Calculations on the silicon vacancy defect at the (10-11)-oriented surface of Fe₂P-type Pd₂Si terminated by palladium atoms (ideal cut, lowest-energy termination) with r2SCAN (remark: not checked against measurements; a lower path may exist; a lower form of the defect may exist; the crystal distorts easily, so it may depend on the cell) yield an abs(ν‡), imaginary mode at the transition state, along [010] of 2.6 THz.
With LAK + Boltzmann transport with a constant mean free path, we obtain for In₃Pd₅ in #55 (r2SCAN structure, axes c < a < b) (remark: the same calculation in r2SCAN missed its lab check; the mean Hall coefficient's sign depends on the scattering that is assumed) a normal Hall coefficient at 295 K (low field along a, negative for n-type conduction) of -1.53 ×10⁻¹⁰ m³/C, an ordinary Hall coefficient for B ∥ b and ωcτ ≪ 1 at 295 K (RH < 0 for electrons) of -3.77 ×10⁻¹⁰ m³/C, an initial slope dρ_H/dB of the ordinary Hall resistivity at 295 K for B ∥ c (negative if electron-like) of -0.487 ×10⁻¹⁰ m³/C and a direction-averaged initial slope dρ_H/dB of the ordinary Hall resistivity at 295 K (negative if electron-like) of -1.93 ×10⁻¹⁰ m³/C.
With r2SCAN ΔSCF on HSE06 geometries, we obtain for a C atom (bonded to 2 H at 1.08 to 1.10 Å and 2 Si at 1.94 to 1.98 Å; bonded to the added H; 0.7 Å into the amorphous SiO2 from the interface at the Si face (0001) of 4H-SiC) at interstitial H (charge +1; 1.6 Å into the amorphous SiO2 from the interface at the Si face (0001) of 4H-SiC) in a stack of nitrogen-containing SiO₂ on the ±(0001) surfaces of 4H-SiC (remark: atoms' shifts narrowly missed their lab check; one small model of the interface; includes this model's interface dipole) a C 1s BE shift (reference: mean peak position inside defect-free 4H-SiC) of 0.92 eV.
Calculations on substitutional tellurium in Ge with HSE06 (remark: a further charge may be stable; this method missed its lab check) yield a highest stable charge state of 2 e and a lowest stable net charge of 0.00 e.
Calculations on MeNH2 adsorbed on Ru(0001), with a quarter layer of O in hcp hollows (2×2) (coverage 0.99 per nm², intact) with vdW-DF2 (remark: not checked against measurements) yield an Ead (negative values indicate attraction to the surface) of -1.30 eV.
With optB88-vdW//rev-vdW-DF2, we obtain for OH-covered Al-terminated θ-CuAl₂(001) (1.46 nm² cell) (remark: not checked against measurements; the surface itself rearranges; may be far too high, as forms that rebuild the surface were set aside) a mean formation energy per adsorbate at 13.7 per nm², against H₂O(g) and H₂(g) of -1.69 eV and a mean formation energy per adsorbate at 15.1 per nm², against H₂O(g) and H₂(g) of -1.64 eV.
With r2SCAN+rVV10, we obtain for Ce-substituted Hf₀.₅Zr₀.₅O₂ (monoclinic, P21/c) with a Ce cation fraction of 6.25% (clamped to the polar phase's (111) plane at +1% biaxial strain, in its own lowest orientation, one quasi-random Hf15Zr15Ce2O64 cell) a crystal volume per cation-sublattice site of 33.60 Å3 and a σin-plane, mean (+ tensile, − compressive) of -4.8 GPa.
With LAK + defect scattering theory, we obtain for an aluminum-on-platinum antisite defect in Al₂Pt in #225 (remark: not checked against measurements; spin-orbit coupling would change it) a dilute-limit defect resistivity per at.% of 4.14 μΩ cm per at.%.